Calculated properties

r2SCAN+rVV10 predicts that IrLa$_6$Te$_2$ (space group P$\bar{6}$2m, no. 189) has a closest La–Ir contact distance of 2.94 Å and a closest La–Te contact distance of 3.35 Å. r2SCAN+rVV10 gives CuGa2Cl8 (space group P21/c) a closest Ga–Cl contact distance of 2.12 Å and a closest Cu–Cl contact distance of 2.31 Å. r2SCAN+rVV10 predicts that PuY$_2$Cs$_2$S$_6$ (space group C2/m, no. 12) has a closest Pu–S contact distance of 2.70 Å, a closest Y–S contact distance of 2.74 Å and a closest Cs–S contact distance of 3.49 Å. r2SCAN+U gives RbMn$_3$C$_4$O$_{12}$ (space group R32, no. 155) a closest C–O contact distance of 1.27 Å, a closest Mn–O contact distance of 2.05 Å and a closest Rb–O contact distance of 2.72 Å. r2SCAN gives ZnPtIr$_2$Mg$_2$Y$_3$ (space group Amm2, no. 38) a closest Mg–Pt contact distance of 2.68 Å, a closest Pt–Zn contact distance of 2.68 Å, a closest Ir–Zn contact distance of 2.76 Å and a closest Y–Ir contact distance of 2.93 Å. r2SCAN gives BiAu$_8$Ag$_2$ (space group C2/m, no. 12) a NN Au–Au separation of 2.76 Å, a closest Ag–Au contact distance of 2.87 Å and a closest Au–Bi contact distance of 2.96 Å. r2SCAN gives LiO$_2$ (space group Immm, no. 71) a NN O–O separation of 1.33 Å and a closest Li–O contact distance of 2.14 Å. r2SCAN+rVV10 gives Sn$_6$PTe$_3$Se$_2$ (space group C2/m, no. 12) a closest Sn–P contact distance of 2.83 Å, a closest Sn–Se contact distance of 2.98 Å and a closest Sn–Te contact distance of 3.08 Å. r2SCAN gives Sr3IO7 (space group Cm) a closest I–O contact distance of 1.89 Å and a closest Sr–O contact distance of 2.34 Å. r2SCAN gives RhGeTe (space group Pbca, no. 61) a closest Rh–Ge contact distance of 2.45 Å and a closest Rh–Te contact distance of 2.69 Å. r2SCAN predicts that MnN (space group P6$_3$/mmc, no. 194) has a closest Mn–N contact distance of 2.10 Å. r2SCAN predicts that Ni$_2$BaAsP (space group I4mm, no. 107) has a closest Ni–P contact distance of 2.23 Å, a closest Ni–As contact distance of 2.34 Å and a closest Ba–As contact distance of 3.40 Å. r2SCAN predicts that BiScIn2O6 (space group R3) has a closest In–O contact distance of 2.12 Å, a closest Sc–O contact distance of 2.12 Å and a closest Bi–O contact distance of 2.31 Å. r2SCAN predicts that Mn$_9$Ti$_2$Sc (space group R$\bar{3}$m, no. 166) has a NN Mn–Mn separation of 2.39 Å, a closest Ti–Mn contact distance of 2.80 Å and a closest Sc–Mn contact distance of 2.97 Å. r2SCAN predicts that GaRuMnMg (space group F$\bar{4}$3m, no. 216) has a closest Mg–Mn contact distance of 2.66 Å, a closest Mg–Ru contact distance of 2.66 Å and a closest Mn–Ga contact distance of 2.66 Å. r2SCAN predicts that TaEu$_3$O$_6$ (space group R$\bar{3}$, no. 148) has a closest Ta–O contact distance of 2.00 Å and a closest Eu–O contact distance of 2.37 Å. r2SCAN+U+rVV10 predicts that Fe$_2$PbKCl$_8$ (space group P1, no. 1) has a closest Fe–Cl contact distance of 2.21 Å, a closest Pb–Cl contact distance of 2.77 Å and a closest K–Cl contact distance of 3.04 Å. r2SCAN gives HfCu12 (space group I4/mmm) a NN Cu–Cu separation of 2.35 Å and a closest Hf–Cu contact distance of 2.92 Å. r2SCAN gives Co$_2$CaSiP (space group I4mm, no. 107) a closest Co–P contact distance of 2.22 Å, a closest Co–Si contact distance of 2.25 Å and a closest Ca–P contact distance of 2.99 Å. r2SCAN+rVV10 gives CaGa2Te4 (space group I-4) a closest Ga–Te contact distance of 2.60 Å and a closest Ca–Te contact distance of 3.18 Å. r2SCAN gives InAg$_2$Sr$_2$ (space group C2/m, no. 12) a NN Ag–Ag separation of 2.81 Å, a closest Ag–In contact distance of 2.82 Å and a closest Sr–Ag contact distance of 3.33 Å. r2SCAN gives Co2TaIn (space group Fm-3m) a closest Co–In contact distance of 2.65 Å and a closest Co–Ta contact distance of 2.65 Å. r2SCAN gives Sr3TcN3 (space group R-3) a closest Tc–N contact distance of 1.89 Å and a closest Sr–N contact distance of 2.68 Å. r2SCAN predicts that BaBiO$_5$N (space group Cm, no. 8) has a closest N–O contact distance of 1.25 Å, a closest Bi–O contact distance of 2.19 Å and a closest Ba–O contact distance of 2.65 Å. r2SCAN gives MoRuB (space group Pnma) a closest Ru–B contact distance of 2.11 Å and a closest Mo–B contact distance of 2.40 Å. r2SCAN predicts that Mn$_3$Sc$_2$Ge (space group Ama2, no. 40) has a NN Mn–Mn separation of 2.50 Å, a closest Mn–Ge contact distance of 2.59 Å and a closest Sc–Ge contact distance of 2.94 Å. r2SCAN+rVV10 predicts that La$_7$SbS$_5$ (space group Cmcm, no. 63) has a closest La–S contact distance of 2.86 Å and a closest La–Sb contact distance of 3.20 Å. r2SCAN gives ZrSn2 (space group P6222) a closest Zr–Sn contact distance of 3.02 Å. r2SCAN gives Sr2AgAu7 (space group P-4m2) a NN Au–Au separation of 2.66 Å, a closest Ag–Au contact distance of 2.80 Å and a closest Sr–Au contact distance of 3.24 Å. r2SCAN+U+rVV10 gives NiCu$_2$Tl$_3$Br$_9$ (space group P$\bar{3}$m1, no. 164) a closest Ni–Br contact distance of 2.52 Å, a closest Cu–Br contact distance of 2.53 Å and a closest Tl–Br contact distance of 3.58 Å. r2SCAN gives La5Ag4Zn (space group P4/mmm) a closest La–Zn contact distance of 3.24 Å and a closest La–Ag contact distance of 3.30 Å. r2SCAN gives InIr$_4$Y (space group F$\bar{4}$3m, no. 216) a NN Ir–Ir separation of 2.63 Å, a closest Ir–In contact distance of 3.10 Å and a closest Y–Ir contact distance of 3.10 Å.